Computed values

[rVV10] GeH3F [P21/c]: CBM effective mass = 0.57 mₑ
[r2SCAN+rVV10] B2PN [Pm]: CBM effective mass = 0.81 mₑ
[DFT-PBEsol] K4Ta3NbO12 [Im-3m]: CBM effective mass = 0.39 mₑ
[mBJ] SnGe2SiO8 [Cmmm], +1.6% [010] uniaxial strain, lateral dimensions fixed: CBM effective mass = 0.32 mₑ
[DFT-PBEsol] AlN [R3m]: CBM effective mass = 0.46 mₑ
[vdW-DF-C09] ordered Mg0.25Cd0.75Te [R3m]: CBM effective mass = 0.08 mₑ
[PBEsol+D3(BJ)] SrMgS2O8 [R-3]: CBM effective mass = 0.48 mₑ
[DFT-r2SCAN] Ca2Ta2O7 [Fd-3m], +1% uniaxial strain along [110]: CBM effective mass = 0.71 mₑ
[rev-vdW-DF2] Ge3Cl2Br4 [P-3m1], +3.6% biaxial (0001) strain at constant perpendicular cell length: CBM effective mass = 0.48 mₑ
[r2SCAN+rVV10] CdBe3Se2Te2 [R3m]: CBM effective mass = 0.21 mₑ
[DFT-PBEsol] IGZO (InGaZnO4) [R3m], biaxially strained by -3% in the (11-20) plane: CBM effective mass = 0.20 mₑ; vs measured: unstrained InGaZnO4 (amorphous): electron mass 0.34 m_e
[BEEF-vdW] Sr3Mg3SeTeS4 [C2] (remark: doubtful): CBM effective mass = 0.49 mₑ
[HSE06+D3] C5H13Cl3N2Cd [P21]: CBM effective mass = 1.16 mₑ
[DFT-r2SCAN] CaLaAlS4 [P21/m]: CBM effective mass = 0.59 mₑ
[DFT-HSE06] Sr4ZnCdPb4O2S12 [P-4]: CBM effective mass = 0.23 mₑ
[DFT-r2SCAN] BeCu2ZrS4 [P1]: CBM effective mass = 1.31 mₑ
[rVV10] C10H4Cl2N4S4 [P21/c]: CBM effective mass = 0.72 mₑ
[DFT-r2SCAN] PbMgAsO4F [C2/c]: CBM effective mass = 0.97 mₑ
[GLLB-SC] SnS2 [Fd-3m], at 1 GPa: CBM effective mass = 0.44 mₑ
[EV93] B2 cesium bromide, biaxially strained by -0.8% in the (110) plane: CBM effective mass = 0.35 mₑ
[DFT-r2SCAN] Ca2MoO5 [I4mm] (remark: doubtful): CBM effective mass = 4.29 mₑ
[DFT-PBEsol] Al2Ti2O7 [C2/c], at 3 GPa: CBM effective mass = 2.27 mₑ
[DFT-HSE06] SrPbZr3O8 [Cm] (remark: doubtful): CBM effective mass = 1.77 mₑ
[DFT-PBEsol] MgHg2Zn3Te6 [Cm]: CBM effective mass = 0.05 mₑ